Calculations on Ni5Fe3 (space group Pmm2) (biaxially strained by +1% in the (001) plane, cell otherwise fixed) with DFT (LDA) yield a density of electronic states g(E) within roughly 0.2 eV on either side of the Fermi level of 1.060 states/eV per atom, a spin polarisation near the Fermi level of -65.31 % and a maximum site-projected spin moment of 2.619 μ_B. With LAK, we obtain for ScCsRb2F6 (space group I4/m) an electron effective mass m* of 0.51 m_0.